Calculated properties

With ωB97M(2)//PBE0-D3(BJ), we obtain for the gas-phase reaction Ge(guan)2 → Ge(guan) + guan (guan: N,N'-diisopropyl-2-dimethylamidoguanidinato) (remark: not checked against measurements) a bond dissociation enthalpy, ΔH_298 of 299.3 kJ/mol.
Calculations on the gas-phase reaction SiCl2(CO) → SiCl2 + CO with ωB97M(2)//PBE0-D3(BJ) (remark: not checked against measurements) yield a bond dissociation enthalpy, ΔH_298 of -8.2 kJ/mol.
With ωB97M(2)//PBE0-D3(BJ), we obtain for the gas-phase reaction Fe(CO)4(py) → Fe(CO)4 + pyridine (py: pyridine) (remark: this method missed its lab check; far from the other functionals; a ground state's spin is unsure) a bond dissociation enthalpy, ΔH_298 of 199.6 kJ/mol.
With CCSD(T)//PBE0-D3(BJ), we obtain for the gas-phase reaction MoF4Cl → MoF3Cl + F a bond dissociation enthalpy, ΔH_298 of 372.0 kJ/mol.
Calculations on the gas-phase reaction Pt(CO)3(NH3) → Pt(CO)2(NH3) + CO with r2SCAN-D4//PBE0-D3(BJ) (remark: not checked against measurements) yield a bond dissociation enthalpy, ΔH_298 of 85.8 kJ/mol.
Calculations on the gas-phase reaction WI → W + I with r2SCAN-D4//PBE0-D3(BJ) (remark: a ground state's spin is unsure) yield a bond dissociation enthalpy, ΔH_298 of 275.3 kJ/mol.
With CCSD(T)//PBE0-D3(BJ), we obtain for the gas-phase reaction SnMe3(OiPr) → SnMe3 + OiPr (remark: not checked against measurements) a bond dissociation enthalpy, ΔH_298 of 359.3 kJ/mol.
Calculations on the gas-phase reaction Hf(OMe)4(thf) → Hf(OMe)4 + THF (thf: tetrahydrofuran) with r2SCAN-D4//PBE0-D3(BJ) (remark: not checked against measurements) yield a bond dissociation enthalpy, ΔH_298 of 52.7 kJ/mol.
Calculations on the gas-phase reaction MgCp(OMe) → MgCp + OMe with CCSD(T)//PBE0-D3(BJ) (remark: not checked against measurements) yield a bond dissociation enthalpy, ΔH_298 of 400.7 kJ/mol.
Calculations on the gas-phase reaction Ni(triaz)2 → Ni(triaz) + triaz (triaz: 1,3-diisopropyltriazenido) with PBE0-D3(BJ) (remark: not checked against measurements; a ground state's spin is unsure) yield a bond dissociation enthalpy, ΔH_298 of 313.8 kJ/mol and an entropy of reaction at 298 K and 1 bar of 237 J/(mol K).
Calculations on the gas-phase reaction In(OEt)3 → In(OEt)2 + OEt with CCSD(T)//PBE0-D3(BJ) (remark: not checked against measurements) yield a bond dissociation enthalpy, ΔH_298 of 300.5 kJ/mol.
Calculations on the gas-phase reaction V(NEtMe)4 → V(NEtMe)3 + NEtMe with ωB97M(2)//PBE0-D3(BJ) (remark: not checked against measurements) yield a bond dissociation enthalpy, ΔH_298 of 306.8 kJ/mol.
With ωB97M-V//PBE0-D3(BJ), we obtain for the gas-phase reaction BMe2(NMe2) → BMe(NMe2) + Me (remark: not checked against measurements) a bond dissociation enthalpy, ΔH_298 of 433.2 kJ/mol, a Gibbs free energy of reaction at 298 K and 1 bar of 384 kJ/mol, a Gibbs free energy of reaction at 500 K and 1 bar of 349 kJ/mol and a Gibbs free energy of reaction at 700 K and 1 bar of 315 kJ/mol.
Calculations on the gas-phase reaction ZrEt(OMe)3 → Zr(OMe)3 + Et with PBE0-D3(BJ) (remark: not checked against measurements) yield a bond dissociation enthalpy, ΔH_298 of 263.6 kJ/mol and an entropy of reaction at 298 K and 1 bar of 189 J/(mol K).
Calculations on the gas-phase reaction Rh(tfac)3 → Rh(tfac)2 + tfac (tfac: trifluoroacetylacetonato) with r2SCAN-D4//PBE0-D3(BJ) (remark: not checked against measurements) yield a bond dissociation enthalpy, ΔH_298 of 321.1 kJ/mol.
With ωB97M-V//PBE0-D3(BJ), we obtain for the gas-phase reaction Ti(OMe)3(OiPr) → Ti(OMe)2(OiPr) + OMe (remark: not checked against measurements; unsure, as CCSD(T) disagrees) a bond dissociation enthalpy, ΔH_298 of 372.6 kJ/mol, a Gibbs free energy of reaction at 298 K and 1 bar of 316 kJ/mol, a Gibbs free energy of reaction at 500 K and 1 bar of 275 kJ/mol and a Gibbs free energy of reaction at 700 K and 1 bar of 234 kJ/mol.